At the r2SCAN+rVV10 + harmonic transition-state theory on rescaled r2SCAN geometries and vibrations level, P migration by the interstitial mechanism in NiSi (space group Pnma) (at rest P takes a site of Si and pushes that atom out, in the slowest direction, along [001]) (remark: not checked against measurements; the lowest interstitial has a host atom off its site, which may take a high barrier to reach; in the undisturbed crystal it would dissolve less, bind to vacancies much more strongly and perhaps move faster; one saddle of the network is mostly a move of host atoms, with an assumed prefactor; most of the impurity would be trapped at vacancies, so a measured diffusivity would be lower; reaching this path from the most stable site may cost more) shows a log₁₀[D(100 °C)/(m² s⁻¹)] of -32.0, a log₁₀[D(400 °C)/(m² s⁻¹)] of -20.6, a log₁₀[D(800 °C)/(m² s⁻¹)] of -15.5, a diffusion Ea (local Arrhenius slope, 400 °C) of 1.88 eV and a log10 of the diffusion pre-exponential factor D0 (m²/s) at 400 °C of -6.6.
According to r2SCAN+rVV10 + harmonic transition-state theory on rescaled r2SCAN geometries and vibrations, I_i diffusion in molybdenum (Mo) (space group Im-3m) (remark: not checked against measurements; the small cell strains the interstitial, raising its energy; the small cell strains the saddle, raising its energy; most of the impurity would be trapped at vacancies, so a measured diffusivity would be lower) has a log₁₀[D(100 °C)/(m² s⁻¹)] of -15.5, a log₁₀[D(400 °C)/(m² s⁻¹)] of -12.1, a log₁₀[D(800 °C)/(m² s⁻¹)] of -10.6, a diffusion Ea (local Arrhenius slope, 400 °C) of 0.56 eV and a log10 of the diffusion pre-exponential factor D0 (m²/s) at 400 °C of -8.0.